Calculated properties

| compound | space group | case | functional | remark | calculated energy band gap [eV] | measured |
|---|---|---|---|---|---|---|
| AsB4P2Sb | Pmm2 | under an applied pressure of 5 GPa | HSE06 | - | 1.30 | - |
| Cs4IP | R-3m | - | LAK | doubtful: the gap is so narrow that the bands may be crossed or inverted | 0.04 | - |
| BaLi2Se2 | P-3m1 | - | r²SCAN+D3(BJ) | - | 2.88 | - |
| Rb2K2SeS | Pmn21 | - | HSE12s | - | 3.03 | - |
| Ca3SeC3 | Cmmm | - | r²SCAN | - | 0.55 | - |
| KRhTe2 | P-3m1 | - | revM06 | - | 2.18 | - |
| Al3As6Ga4N | R3m | - | r²SCAN+D3(BJ) | doubtful: the gap is so narrow that the bands may be crossed or inverted | 0.11 | - |
| WMoS3Se | P3m1 | at 1 GPa | HSE06+D3(BJ) | - | 1.07 | - |
| TeZn | F-43m | (001) biaxial strain, ε_∥ = -1.5%, ε_⊥ = 0 | r²SCAN | - | 1.92 | unstrained TeZn (zinc blende, F-43m): band gap 2.25 eV |
| Ag2CdS4V | I-4 | - | HSE06 | doubtful | 0.70 | - |
| BeS2Zn | P-4m2 | under an applied pressure of 1.5 GPa | SCAN | - | 3.46 | - |
| F6PbRb2Zn | Fm-3m | - | DD-RSH-CAM | - | 7.84 | - |